formula  symmetry  case  method  remark  result  experimental value
SnPbGeSiO8  P2  -  LAK  doubtful  hole effective mass m_h* harmonically averaged over directions 2.563 m₀  -
TiBr3  R-3  -  DFT-LDA  -  net magnetization 0.25 μB/atom  -
hexagonal close-packed nickel  -  (10-10) surface, d_slab = 17.2 Å  DFT-LDA  -  net magnetization 0.63 μB/atom  -
tantalum niobium selenide TaNbSe8  No. 89  (100) surface, d_slab = 17.7 Å  DFT (PBEsol)  -  γ_surf 0.14 J/m2  -
Fe-Co-Ni compound FeCo2Ni2  -  (100)-oriented slab, thickness: approx. 11 Å, indexing: ordered cell, substitution: Mn for outermost Co  r2SCAN meta-GGA  -  DOS near E_F (about ±0.2 eV) 0.723 states/eV per atom; spin polarization near the Fermi level -57.26 %; maximum local spin moment 3.816 μB  -
nickel monosilicide  No. 59  (010) surface, d_slab = 9.8 Å  vdW-DF2  -  DOS near E_F (about ±0.2 eV) 0.377 states/eV per atom  -
Ta4Ti2NbVB8  No. 12  -  WC  -  DOS near E_F (about ±0.4 eV) 0.253 states/eV per atom  -
copper indium gallium selenide Cu2InGaSe4  No. 82  cadmium substitutional on gallium (CdGa), 1-in-4 replacement  PBE+D3(BJ)  doubtful: it includes the strain energy of another functional's geometry  substitutional energy 0.57 eV  -
hexagonal graphite (carbon)  -  nitrogen at a substitutional site (NC) (site 1 of 2), with 6.25% nitrogen  rev-vdW-DF2  -  calculated ε(lowest unoccupied) − ε(highest occupied) 0.000 eV  -
orthorhombic Sb2Se3  Pnma  -  PET-OMat-S+D3(BJ) (machine-learned potential)  -  E_f -0.27 eV/atom  formation enthalpy = -30.5 kcal/mol (298 K, high-temperature calorimetry)
Cr-Ni compound CrNi3  No. 187  -  SevenNet-l3i5 (machine-learned potential)  -  Voigt–Reuss–Hill shear modulus 72.56 GPa; modulus of elasticity (Hill average) 198.7 GPa; c11 367.9 GPa; c12 236.7 GPa; c13 159.7 GPa; c33 424.2 GPa  -
zinc cadmium gallium oxide ZnCdGa4O8  No. 216  -  DFT (PBEsol)  -  K_0 179 GPa  -
Hf2ZrCN2  No. 156  -  DFT (PBEsol)  -  a-axis lattice constant 3.223 Å; unit cell dimension c 7.883 Å  -
Mn-Fe-Ni compound MnFeNi  No. 156  -  DFT (PBEsol)  -  average volume per atom 10.2 A^3/atom  -
WSeTe  No. 164  -  r2SCAN+D3(BJ)  -  E_f -0.32 eV/atom  -
tin zirconium oxide SnZrO4  -  two-dimensional crystal  optB88-vdW  -  IP 8.17 eV  -
SnSi3Ge4  No. 156  -  DFT (PBEsol)  -  DOS near E_F (about ±0.4 eV) 0.100 states/eV per atom  -
ScAlBr4Cl2  No. 2  -  PET-OMat-S (machine-learned potential)  -  K_0 24 GPa  -
radium  -  (110)-oriented slab, ca. 11 Å thick, outermost radium exchanged for molybdenum  r2SCAN meta-GGA  -  work function Φ 3.56 eV  -
CeCu2Ge2  I4/mmm  (100) surface, 4.2 Å film  DFT (PBE)  -  γ_surf 1.27 J/m2  -
anatase-type ZrO2  I41/amd  (110) surface, 5.7 Å film  revPBE  -  IP 6.58 eV  -
PbSnSSe  R3m  (11-20) surface, 4.2 Å film  DFT (PBEsol)  -  average nearest-neighbor distance 2.665 Å; extent of the slab's atomic coordinates along the surface normal 2.117 Å; minimum distance between any two atoms 2.605 Å  -
krutaite (copper diselenide)  -  (001) surface, d_slab = 6.0 Å  DFT-LDA  -  γ_surf 0.37 J/m2  -
K2ZrWO6  P4/mmm  N substituting for O (next to 2 W), 8.33% N  DFT (PBEsol)  -  a-axis lattice constant 4.036 Å; unit cell dimension c 8.146 Å; average distance from the impurity site to the 2 nearest atoms 1.963 Å; relative change in mean atomic volume 0.410 %  -
calcium lead sulfide CaPbS2  No. 166  (11-20) surface, d_slab = 6.1 Å  HSE06@PBE  -  calculated E_g (direct) 0.984 eV  -
In2SeS  -  two-dimensional crystal  WC  doubtful  IP 6.13 eV  -
2H-germanium carbide  -  (10-10) surface, 8.4 Å thick hydrogen-passivated film  HSE06@PBE  -  calculated energy band gap 3.64 eV  -
SnSi2Ge3  P3m1  (11-20) surface, 6.1 Å film, hydrogen-capped  DFT (PBEsol)  -  IP 4.68 eV  -
strontium lanthanum gallate  No. 107  (100) surface, d_slab = 7.7 Å  LAK  -  calculated E_g (direct) 3.402 eV  -
B20 cobalt monosilicide  No. 198  (001) surface, d_slab = 6.6 Å  DFT (PBEsol)  -  work function Φ 4.59 eV  CoSi (P213): work function = 4.87 eV (polycrystal)
yttrium scandium indium nitride YScInN3  No. 107  (110) surface, d_slab = 4.7 Å  DFT (PBE)  -  CBM depth below vacuum 3.10 eV  -
magnesium manganese molybdenum nitride MgMnMo2N4  No. 164  (11-20) surface, d_slab = 5.7 Å  HSE03  doubtful: this k-mesh is coarse for a metal  work function Φ 4.09 eV  -